DFT results

compound  space group  method  net moment [μB/atom]
β1-Ni₃Si  -  DFT-r2SCAN  0.00
NaCaSbTe₃  P3m1  DFT-r2SCAN  0.00
Ba₂PbTiO₆  R-3m  DFT-r2SCAN  0.00
CuAl  Pm-3m  DFT-r2SCAN  0.00